First-principles data

Crystal & Symmetry & System & Functional & Remark & Result \\
\hline
Lu2Ir3Si5 & Ibam & r2SCAN structure, axes c < a < b & LAK & - & average Fermi velocity 4.06 ×10⁵ m/s \\
reaction Ru(C2H5)Cp(CO)2* → RuCp(CO)2* + C2H5* on Ru(0001) precovered with 7.5 NH per nm² & - & 1.59 nm² surface supercell & harmonic transition-state theory on r2SCAN+rVV10//rev-vdW-DF2 & the same calculation in rev-vdW-DF2 missed its lab check on clean surfaces' barriers; may be too fast, as any rise to the separated fragments isn't counted & log10(k$_f$/s⁻¹) at 200 °C 3.2; log10(k$_f$/s⁻¹) at 300 °C 4.8; log10(k$_f$/s⁻¹) at 400 °C 6.0; common logarithm of the reaction probability per surface collision from the gas phase at 300 °C, layer blocking not included 0.0 \\